Calculated properties

Q: What does transition-state theory on r2SCAN+rVV10 give for aniline adsorbed on dried amorphous SiO$_{2}$ surface exposing strained Si sites (free OH density 1.4 nm⁻²) (1.45 nm² cell, gas at 10 Pa) (remark: not checked against measurements; one patch of a glass that a learned potential made; the slab has a lower form)?
A: The common logarithm of the fraction of sites occupied by the intact molecule at equilibrium at 250 °C, disregarding reactions is 0.0.